{"compound": "ordered MgSe0.5S0.5", "space_group": "P-4m2, tetragonal", "system": "under uniaxial strain of -3% in the [100] direction", "method": "HSE", "unit cell dimension c [Å]": 5.914, "crystallographic density Dx [g/cc]": 2.749, "average nearest-neighbor distance ⟨dNN⟩ [Å]": 2.479, "shortest bond length from Se to its first coordination sphere [Å]": 2.542, "maximum distance from Se to its first-shell neighbors [Å]": 2.551, "strain averaged over the two transverse directions [%]": 0.970}
{"compound": "Hf2Ir2CoNiAl2", "space_group": "P-4m2, tetragonal", "system": "under uniaxial strain of +1% in the [100] direction", "method": "r²SCAN", "unit cell dimension c [Å]": 6.160, "crystallographic density Dx [g/cc]": 12.77, "average nearest-neighbor distance ⟨dNN⟩ [Å]": 2.668, "shortest bond length from Ni to its first coordination sphere [Å]": 2.673, "maximum distance from Ni to its first-shell neighbors [Å]": 2.705, "strain averaged over the two transverse directions [%]": -0.320}
{"compound": "V4CrMn", "space_group": "P4/mmm", "system": "-1.2% biaxial strain in the (100) plane", "method": "r²SCAN", "unit cell dimension c [Å]": 8.741, "crystallographic density Dx [g/cc]": 7.074, "average nearest-neighbor distance ⟨dNN⟩ [Å]": 2.476, "shortest bond length from Cr to its first coordination sphere [Å]": 2.481, "maximum distance from Cr to its first-shell neighbors [Å]": 2.481, "ε⊥ (normal to the (100) plane) [%]": 0.936}
{"compound": "Y3Sc3Al2N8", "space_group": "R3m, rhombohedral", "system": "under uniaxial strain of -0.75% in the [1-100] direction", "method": "HSE", "unit cell dimension c [Å]": 62.67, "crystallographic density Dx [g/cc]": 5.049, "average nearest-neighbor distance ⟨dNN⟩ [Å]": 2.232, "shortest bond length from N to its first coordination sphere [Å]": 2.139, "maximum distance from N to its first-shell neighbors [Å]": 2.361, "strain averaged over the two transverse directions [%]": 0.200}